The band of the bend of OH bonded to two Hf (the highest in wavenumber of 5 such; one mode per cell) at the reacting site after the step O-H* + HfI4 → O-HfI3* + HI on hydroxylated m-HfO$_2$($\bar{1}$11) surface (OH coverage: 2.3 nm⁻² terminal, 2.3 nm⁻² bridging) (in-plane cell area of 1.3 nm²) was studied in DFT (PBEsol) (remark: not checked against measurements; the product may have lower forms), where its infrared intensity (per cell, field normal to the surface) equals 0.1 km/mol. The band of the Mo-N stretch of NH2 bonded to Mo (one mode per cell) at the reacting site after the step N-MoF5* + NH3 → N-MoF4(NH2)* + HF (earlier: MoF6 binds at N-H and loses F as HF; one surface proton had also moved) on (0001) surface of β-Si$_3$N$_4$ bearing 6.0 NH$_2$ and 6.0 NH per square nanometer (in-plane cell area of 1.5 nm²) was studied in rev-vdW-DF2 (remark: not checked against measurements; the product may have lower forms; less sure, as it couples to atoms that were held), where its infrared intensity (per cell, field normal to the surface) equals 56 km/mol. The band of the wag of SiH2 bonded to Ge and Si (one mode per cell) at the reacting site before the step SiH2* → SiH* + H* (bridging neighbouring atoms of two dimers in one row (Si and Ge)) on otherwise unpassivated Si(001)-2×1 surface (in-plane cell area of 2.4 nm²) was studied in DFT (PBEsol) (remark: not checked against measurements), where its infrared intensity (per cell, field normal to the surface) equals 0.2 km/mol. The band of the torsion of OH bonded to Ge (the higher in wavenumber of 2 such; one mode per cell) at the reacting site after the step O-H* + Hf(NEtMe)4 → O-Hf(NEtMe)3* + HNEtMe on OH/H-terminated Ge(100)-(2×1) (one of each per dimer, all OH on the same side of the dimer row) (in-plane cell area of 1.3 nm²) was studied in r²SCAN+rVV10 (remark: not checked against measurements; this method's intensities are noisy on Si and Ge, and weak ones by twofold or more; the product may have lower forms), where its infrared intensity (per cell, field normal to the surface) equals 0.2 km/mol. Within DFT (PBEsol), the band of the bend of OH bonded to Hf and Si (one mode per cell) at the reacting site after the step O-H* + HfCl4 → O-HfCl3* + HCl on amorphous SiO2 with 4.1 OH per nm² (1.5 nm² cell) (remark: not checked against measurements; one small patch, and a learned potential made the glass; the product may have lower forms; rough, from few k-points) is found to have an infrared intensity (per cell, summed over both in-plane directions) of 92 km/mol. The band of the antisymmetric deformation of GeH3 bonded to Si (2 modes per cell) at the reacting site after the step GeH4(g) → GeH3* + H* (at the two atoms of one dimer (bare Si and bare Si)) on clean Si0.5Ge0.5(001)-2×1 (in-plane cell area of 2.5 nm²) was studied in DFT (PBEsol) (remark: not checked against measurements; the product may have lower forms; rough, from few k-points), where its infrared intensity (per cell, summed over both in-plane directions) equals 100 km/mol. The band of the C-H stretch of CH3 bonded to Al and Si (one mode per cell) at the reacting site after the step SiMe3(NMe2) → SiMe3* + NMe2* on bare AlN(10-10) (in-plane cell area of 0.9 nm²) was studied in r²SCAN+rVV10 (remark: not checked against measurements; the product may have lower forms), where its infrared intensity (per cell, field normal to the surface) equals 0.2 km/mol. Within rev-vdW-DF2, the band of the bend of OH bonded to two Al (the highest in wavenumber of 3 such; 5 modes per cell) at the reacting site before the step O-H* + MoCl5 → O-MoCl4* + HCl on (0001)-oriented α-Al$_2$O$_3$ with a hydroxylated surface (15.3 bridging OH sites/nm²) (in-plane cell area of 1.4 nm²) (remark: not checked against measurements) is found to have an infrared intensity (per cell, field normal to the surface) of 53 km/mol.